First-principles data

Formula  Symmetry  Case  Functional  Remark  Result
Au2Lu  P6/mmm, hexagonal  +3.6% uniaxial strain along [0001]  r2SCAN  doubtful  strain energy per atom 7.944 meV atom⁻¹
Pb2Cd3S4Se  R3m  -  PET-MAD-S 1.6 (machine-learned potential)  -  formation enthalpy -0.67 eV/atom
RuCoNi2  Imm2  +0.75% uniaxial strain along [001]  PBEsol  -  DOS within ~0.2 eV of EF 1.480 states/eV per atom; mean Fermi velocity ⟨vF⟩ 2.207 10⁵ m/s; spin polarization ratio near the Fermi energy -12.65 %; highest spin magnetic moment among all atomic sites 1.539 Bohr magnetons; strain energy per atom 0.454 meV atom⁻¹; tension-positive uniaxial stress 2.220 GPa
AuCuBa4Sb2  P4/mmm, tetragonal  -  PBEsol  -  bulk modulus 35 GPa
ZnAuPt2Ba4  P-6m2, hexagonal  -  vdW-DF3-opt1  doubtful: the average over energy may be far from the value at the Fermi level itself, and can even change the other way  DOS within ~0.2 eV of EF 0.748 states/eV per atom
In6P3NSb2  P3m1, trigonal  -  HSE06  doubtful: it includes the strain energy of another functional's geometry  formation enthalpy -0.04 eV/atom
PdCo3Te8  C2/m, monoclinic  -  PBEsol  -  length of lattice vector a 10.54 Å; length of lattice vector b 7.629 Å; c lattice constant 8.443 Å; ρ_calc 8.130 g cm⁻³; mean nearest-neighbour (NN) spacing 2.536 Å; conventional unit cell angle β 128.3 deg
MnAuO2  R-3m, rhombohedral  on the lattice of AuCoO2  PBEsol  -  DOS within ~0.2 eV of EF 0.512 states/eV per atom; mean Fermi velocity ⟨vF⟩ 2.329 10⁵ m/s; spin polarization ratio near the Fermi energy -74.44 %; highest spin magnetic moment among all atomic sites 2.030 Bohr magnetons
Ca2AgBiS4  P2/m  -  PBEsol  doubtful  conduction-band effective mass 0.32 m_e
PbNi5Si  P4/mmm, tetragonal  -  r2SCAN  -  DOS within ~0.2 eV of EF 0.237 states/eV per atom
Zn2AgCu3Si2S8  C2, monoclinic  -  HSE06  -  theoretical band gap 2.46 eV
thallium hexafluoroantimonate (TlSbF6)  R-3, rhombohedral  -  PBEsol  -  elastic Debye temperature θD 156.4 K
Pt2MoCrTi4  P4/mmm, tetragonal  -  MS-B86bl  doubtful: the cells may be in different spin or electronic states, so their differences needn't come from the stated change  formation enthalpy -0.59 eV/atom
Co2Al3  P-3m1  -  r2SCAN  -  lowest optical phonon frequency at Γ (imaginary shown as negative) 207.7 cm-1
SrRuCoO6  P-31m  -  LDA  doubtful: it includes the strain energy of another functional's geometry  formation enthalpy -1.76 eV/atom
W2S3Se  R3m, rhombohedral  R3m order with 5% unlike pairs  HSE06+D3(BJ)  -  theoretical Eg (direct) 2.148 eV